DFT results

CoAgCu2 (P2) / EAM (force field) / bulk modulus B_0 126 GPa
ScOH (Fddd, orthorhombic), with the lattice vectors of InOH / DFT (PBE) / bulk modulus B_0 76 GPa
RbH (Fm-3m, cubic), with the lattice vectors of KH / MACE-MPA-0 (machine-learned potential) / bulk modulus B_0 26 GPa [experiment: unstrained RbH (6-coordinated): bulk modulus 10 GPa]
InZnH3 (Pm-3m) / PET-OMat-S (machine-learned potential) (remark: doubtful: the cell is unstable against strain in DFT) / bulk modulus B_0 49 GPa
WTa3 (P4/mmm, tetragonal) / EAM (force field) / bulk modulus B_0 217 GPa
hcp Au (P63/mmc) / DFT (PBE) / bulk modulus B_0 144 GPa [experiment: Au (fcc, Fm-3m): bulk modulus 166 GPa]
Ga2AlAs3 (I-4m2, tetragonal) / DFT (LDA) / bulk modulus B_0 73 GPa
ScAgSTe (Pmm2) / PET-OMAD-S (machine-learned potential) / bulk modulus B_0 53 GPa